Simulation summary

* amorphous oxide of Ga and Zn in the atomic ratio 5:1, Zn atom (bonded to 3 O; 3.90 Å from the defect) at an O vacancy (charge 0; the missing O was bonded to 3 Ga; nearest metals Ga at 1.4 Å, Ga at 1.6 Å, Ga at 2.6 Å, Ga at 3.3 Å and Ga at 3.3 Å): r2SCAN meta-GGA (remark: such values missed their lab check; a learned potential made the glass; includes a lasting rearrangement of the glass) ⁶⁷Zn quadrupolar coupling constant C_Q 42.0 MHz, ηQ 0.42
* dissociation of Al(CH3)2Cl* into Al(CH3)2* and Cl* on the Al-terminated Al3Ta(110) surface precovered with 17.2 Al atoms/nm², slab area 1.4 × 10⁻¹⁴ cm² per cell: RPBE//rev-vdW-DF2 intrinsic activation energy of the surface step, from the adsorbed reactant 0.26 eV, reverse reaction barrier with respect to separately adsorbed products 0.20 eV, transition-state energy relative to the gas-phase reactant 0.08 eV
* W2N (ditungsten nitride) (space group I41/amd), freestanding 0.78-nm-diameter nanowire oriented along the [110] direction, 24 atoms per unit cell, composition W16N8: PBEsol + non-self-consistent spin-orbit coupling on rescaled r2SCAN geometries (remark: partly reconstructed from the ideal cut; functionals differ widely on its moments; its moments gain little, and may vanish with more k-points; run without spin, though it may be magnetic) density of states at the Fermi level 0.615 states/(eV atom)
* beta-silicon nitride (space group P63/m), Rh at the Si position (RhSi), charge state +1, free-carrier scattering neglected, defect concentration 1 × 10²⁰ cm⁻³, directionally averaged: HSE06 (partly with r2SCAN force constants) + T-matrix and Boltzmann transport (remark: the same calculation in r2SCAN missed its lab check on dopants that give free carriers; may not be converged in the phonon mesh; this method makes the pure crystal's conductivity far too high) lattice thermal conductivity κL at 300 K in the mass-only approximation for defect scattering 94.4 W m⁻¹ K⁻¹
* gaseous Ce(dmap)4, from the solid, SG P6122, 6 formula units in the primitive cell: rev-vdW-DF2 permanent dipole moment 0.00 D, mean bond length ⟨d(Ce–O)⟩ 2.209 Å, mean bond length ⟨d(Ce–N)⟩ 2.848 Å
* nitrided SiO2 on the polar faces of 4H-SiC, C atom (bonded to 2 H at 1.08 to 1.10 Å and 2 Si at 1.94 to 1.98 Å; bonded to the added H; 0.7 Å into the amorphous SiO2 from the interface at the Si face (0001) of 4H-SiC) at interstitial H (charge 0; spin moment 1 μB; 1.1 Å into the amorphous SiO2 from the interface at the Si face (0001) of 4H-SiC) in a stack: r2SCAN ΔSCF on HSE06 geometries (remark: atoms' shifts narrowly missed their lab check; one small model of the interface; the mean of any spin-split line) ΔBE (C 1s, same atom, with defect minus without) -0.31 eV
* monoclinic hafnium oxide, Si at the Hf position complexed with Si at the Hf position (SiHf–SiHf), charge state -1, total spin 1/2, approximate point group C1: DD-PBE0 on HSE06 geometries (remark: this charge is never the stable one) summed spin population Σρ(Hf) 0.03 electrons, summed spin population Σρ(O) 0.36 electrons, summed spin population Σρ(Si) 0.61 electrons
* α-beryllium oxide, B at the Be position complexed with H at an interstitial site (B(Be)–H(i)), charge -2, atom: Be with 3 O at 1.56 to 1.71 Å, 1 B at 1.85 Å and 1 Be at 2.09 Å, 1.9 Å from the defect: HSE06 ΔSCF on r2SCAN geometries (remark: such values missed their lab check, which had only other elements) Be 1s BE shift vs. pristine crystal -3.28 eV
* amorphous SiO2 with 1.4 free OH per nm², reaction Si* + WF6(g) → [1 W in Si's place, with 2 F adsorbed]* + SiF4(g) at a top Si atom (originally bonded to 4 O), 1.45 nm² cell: RPBE//r2SCAN+rVV10 (remark: not checked against measurements; a state may be metastable; another Si also takes a fifth neighbour, which the equation doesn't show; one patch of a glass that a learned potential made; the site is in a strained three-membered ring; the surface is metastable, as it has a lower form) reaction energy of the conversion -1.12 eV
* gas-phase reaction of V(N(CH3)2)4 with N2H4 to form V(N(CH3)2)3(NH2NH) and HN(CH3)2: ωB97M-V//ωB97X-D3(BJ) (remark: this method missed its lab check on activation energies; part of the path wasn't followed, so the barrier may be higher) enthalpy of the doublet transition state relative to the separated reactants at 298 K 57.9 kJ mol⁻¹
* rutile SnO2 (space group P42/mnm), In on Sn's site next to N on O's site, in its lowest form at each charge: HSE06 hybrid DFT (remark: the pair may not be bound; its two charges lie on unlike sites or axes; not checked against measurements) trap level Et − Ev (3+/1-) 1.48 eV, ∂(ε(+3/-1) − E_VBM)/∂P -6 meV/GPa, pressure coefficient of EC − ε(+3/-1) 61 meV/GPa
* zinc-blende indium phosphide, Sb at the In position (SbIn), total magnetic moment 0 μB for q = +2 and 1 μB for q = +1: r2SCAN meta-GGA (remark: such energies were too low in their lab check) Eem for electron capture at q = +2 (vertical, if radiative) 0.22 eV, vertical optical transition energy for electron ionization at q = +1 0.73 eV, vertical PL energy, valence band hole captured by the defect at q = +1 0.30 eV, vertical optical ionization energy, hole to the valence band, initial charge state +2 0.81 eV